With r²SCAN+rVV10 with HSE06 band edges, we obtain for a ZnTe(100) [F-43m]/AlN(10-10) [P63mc] stack a band offset VBM(film) − VBM(substrate) of 2.12 eV and a band offset CBM(film) − CBM(substrate) of -1.49 eV.
With r²SCAN+rVV10 with HSE06 band edges, we obtain for an InN(10-10) [P63mc]/SrBiO3(011) [P21/c] stack a band offset VBM(film) − VBM(substrate) of -0.16 eV and a band offset CBM(film) − CBM(substrate) of -0.56 eV.